DFT results

Within r2SCAN meta-GGA, Ti₂InN (No. 160) (lattice parameters set to Hf₂InN values) is found to have an average nearest-neighbor distance ⟨dNN⟩ of 2.414 angstrom and a mean bond length between the Ti site and its 3 nearest neighbours of 2.146 angstrom.

Within r2SCAN+rVV10, HfZr₄Se₁₀ (No. 164) (under uniaxial strain of +3% in the [112̄0] direction, other dimensions fixed) is found to have an average nearest-neighbor distance ⟨dNN⟩ of 2.685 angstrom, a shortest center-to-vertex distance in the Se coordination polyhedron of 2.672 angstrom and a longest center-to-vertex distance in the Se coordination polyhedron of 2.711 angstrom.

Within r2SCAN meta-GGA, BaAgAl (No. 129) (lattice parameters set to BaAgSn values) is found to have an average nearest-neighbor distance ⟨dNN⟩ of 3.005 angstrom and a mean bond length between the Al site and its 4 nearest neighbours of 2.756 angstrom.

Within GGA-PBEsol, ScPdGe (No. 189) (lattice parameters set to TiPdGe values) is found to have an average nearest-neighbor distance ⟨dNN⟩ of 2.551 angstrom and a mean bond length between the Sc site and its 11 nearest neighbours of 2.844 angstrom.

Hf₃TaO (No. 221) (under uniaxial strain of +4.5% in the [110] direction, other dimensions fixed) was studied in r2SCAN meta-GGA, where its average nearest-neighbor distance ⟨dNN⟩ equals 2.422 angstrom, its shortest center-to-vertex distance in the Hf coordination polyhedron equals 2.218 angstrom and its longest center-to-vertex distance in the Hf coordination polyhedron equals 2.268 angstrom.

Be₂CdZn₃Te₆ (No. 156) (shear strain of +1.5% between the [11̄00] and [112̄0] directions) was studied in r2SCAN meta-GGA, where its average nearest-neighbor distance ⟨dNN⟩ equals 2.569 angstrom, its shortest center-to-vertex distance in the Zn coordination polyhedron equals 2.624 angstrom and its longest center-to-vertex distance in the Zn coordination polyhedron equals 2.639 angstrom.

Within r2SCAN+rVV10, SnCdSe₂ (No. 186) (lattice parameters set to SnZnSe₂ values) is found to have an average nearest-neighbor distance ⟨dNN⟩ of 2.632 angstrom and a mean bond length between the Cd site and its 4 nearest neighbours of 2.595 angstrom.

Within r2SCAN meta-GGA, Sr3Ca3SnS8 (R-3m) (+3% uniaxial strain along [11-20], other dimensions held) is found to have an average nearest-neighbor distance ⟨dNN⟩ of 2.774 angstrom, a shortest center-to-vertex distance in the S coordination polyhedron of 2.614 angstrom and a longest center-to-vertex distance in the S coordination polyhedron of 3.025 angstrom.

Bi₂O₂Se (No. 139) (shear strain of +3.6% between the [100] and [001] directions) was studied in r2SCAN meta-GGA, where its average nearest-neighbor distance ⟨dNN⟩ equals 2.476 angstrom, its shortest center-to-vertex distance in the O coordination polyhedron equals 2.291 angstrom and its longest center-to-vertex distance in the O coordination polyhedron equals 2.351 angstrom.

PbTe₃ (No. 123) (lattice parameters set to SnTe₃ values) was studied in r2SCAN meta-GGA, where its average nearest-neighbor distance ⟨dNN⟩ equals 3.157 angstrom and its mean bond length between the Pb site and its 6 nearest neighbours equals 3.188 angstrom.

AcLaTl₂Se₂S₂ (No. 10) (shear strain of +1.5% between the [010] and [100] directions) was studied in r2SCAN meta-GGA, where its average nearest-neighbor distance ⟨dNN⟩ equals 3.049 angstrom, its shortest center-to-vertex distance in the Ac coordination polyhedron equals 2.996 angstrom and its longest center-to-vertex distance in the Ac coordination polyhedron equals 3.108 angstrom.

Within GGA-PBEsol, CuCNSe (No. 186) (lattice parameters set to CuCNS values) is found to have an average nearest-neighbor distance ⟨dNN⟩ of 1.482 angstrom and an average distance from the Se site to its first coordination shell of 1.788 angstrom.